| Formula | Symmetry | Case | Functional | Remark | Result | experiment |
|---|---|---|---|---|---|---|
| trigonal Cs2ThCl6 | P-3m1 | - | r²SCAN0 | - | net magnetization 0.00 Bohr magnetons per atom | - |
| B1 BeO | - | - | r²SCAN | - | density 3.50 g/cm³; formation energy ΔE_cp relative to the most competing phases 504 meV/atom; E_coh 5.79 eV/atom | BeO (P63mc): density = 3 g/cm³ (fiber); BeO (hexagonal, P63mc): cohesive energy = 6.0403 eV per atom (0 K) |
| orthorhombic Ba(OH)Cl·2H2O | Amm2 | - | r²SCAN+rVV10 | - | net magnetization 0.00 Bohr magnetons per atom | - |
| Na9Sm6NbO16 | P2/m | - | HSE | 4f levels left out | calculated minimum direct energy gap 5.32 eV | - |
| LiSrH3 | P-3m1 | - | r²SCAN | - | calculated minimum direct energy gap 2.69 eV | - |
| rhombohedral NaFePdF6 | R3 | - | r²SCAN+U | - | volume per atom 14.0 A^3/atom | - |
| orthorhombic Cs2CoPd2Se4 | Fmmm | - | r²SCAN+rVV10 | - | E_f -0.79 eV/atom | - |
| rhombohedral GdTi3Ni3Sn4 | R3m | - | r²SCAN | - | density 7.32 g/cm³; formation energy ΔE_cp relative to the most competing phases 77 meV/atom; E_coh 4.64 eV/atom; density of states at the Fermi level 0.31 per eV per atom | - |
| orthorhombic Au2IBr | Cmme | - | HSE | - | calculated minimum direct energy gap 2.25 eV | - |
| Gd7O3N5 | R3m | - | GGA-PBE | - | density 8.35 g/cm³; E_coh 6.14 eV/atom | - |
| orthorhombic Li3MnO4 | Pmn21 | - | r²SCAN+U | the magnetic order is undecided | net magnetization 0.25 Bohr magnetons per atom | - |
| orthorhombic CrAsTe | Pca21 | - | GGA-PBE | - | volume per atom 21.7 A^3/atom | - |
| monoclinic Na3Al2(PO4)3 | Cc | - | HSE | - | net magnetization 0.00 Bohr magnetons per atom | - |
| YZrFe4Si4 | P4/mmm | - | r²SCAN | - | maximum local magnetic moment 2.58 Bohr magnetons; μ_0M_s 0.79 T; abs(P(E_F)) 26 %; lowest energy among non-FM spin configurations, referenced to FM 11 meV per magnetic atom | - |
| orthorhombic Ni5RhIn3Sn3 | Pmm2 | - | r²SCAN | - | E_f -0.26 eV/atom | - |
| vacancy-ordered double perovskite Cs2PtBr6 | - | - | rev-vdW-DF2 | - | E_f -1.10 eV/atom | - |
| Y2CdO2Br4 | P21/m | - | r²SCAN | - | volume per atom 24.1 A^3/atom | - |
| cubic K2CoMnF6 | Fm-3m | - | r²SCAN+U | - | E_f -2.87 eV/atom | - |
| cubic LaBi | Fm-3m | - | r²SCAN+rVV10 | - | density 7.94 g/cm³; formation energy ΔE_cp relative to the most competing phases -253 meV/atom; E_coh 4.69 eV/atom; density of states at the Fermi level 0.08 per eV per atom | - |
| MgTiB2H2 | R3m | - | GGA-PBE | - | E_f -0.42 eV/atom | - |
| rhombohedral NaBiAl2O6 | R3 | - | r²SCAN | - | bulk modulus B_0 164 GPa | - |
| monoclinic ErNbO4 | C2/c | - | HSE | 4f moments left out | net magnetization 0.00 Bohr magnetons per atom | - |
| TiSnSb | Fddd | - | GGA-PBE | - | density 7.22 g/cm³; formation energy ΔE_cp relative to the most competing phases -7 meV/atom; E_coh 4.05 eV/atom; density of states at the Fermi level 0.58 per eV per atom | - |
| trigonal CsNa5S3 | P-3m1 | - | a learned potential, harmonic, on a structure that the potential relaxed and DFT didn't | - | lowest Γ-point optical phonon frequency from a machine-learned potential (negative if imaginary) 28 1/cm; maximum phonon frequency at Γ from a machine-learned interatomic potential (no NAC) 299 1/cm; MLIP-predicted frequency of the softest cell-doubling mode (negative for an unstable mode) 16 1/cm; frequency of the most unstable phonon mode with a machine-learned interatomic potential (negative, or 0 if all modes are stable) 0 1/cm; highest phonon wavenumber calculated with a machine-learning force field 302 1/cm; average vibrational frequency calculated with a machine-learned force field 160 1/cm | - |
| monoclinic Rb3Pd2Sc3Se10 | Cm | - | r²SCAN+rVV10 | - | density 4.53 g/cm³; formation energy ΔE_cp relative to the most competing phases 44 meV/atom; E_coh 4.14 eV/atom | - |
| orthorhombic Sb2Te3 | Pmmn | - | r²SCAN+D4 | - | net magnetization 0.00 Bohr magnetons per atom | - |
| Ba2FeSnO6 | P4/mmm | double counting: fixed, kelvin: 600 | PBEsol+DMFT at 600 K with a fixed double counting, paramagnetic | - | band gap of the paramagnetic state from DMFT 0.0 eV; largest long-lived local moment along one axis in paramagnetic DMFT 3.4 Bohr magnetons; largest unscreened (instantaneous) local moment along one axis within DMFT 3.54 Bohr magnetons | - |
| EuRh3B2 | P6/mmm | - | r²SCAN | - | modulus of elasticity in shear 108 GPa; Young's modulus E 275 GPa | - |
| rhombohedral Pt3Zn2S2 | R-3m | - | r²SCAN | - | volume per atom 16.9 A^3/atom | - |
| triclinic GeC6F3 | P1 | spin polarization neglected | r²SCAN+rVV10 | - | calculated VBM–CBM gap 0.00 eV | - |
| tetragonal Ag2InAlTe4 | I-4 | - | r²SCAN+rVV10 | - | calculated VBM–CBM gap 1.09 eV | - |
| Ba2ZrGeO6 | P63/mmc | - | r²SCAN | - | net magnetization 0.00 Bohr magnetons per atom | - |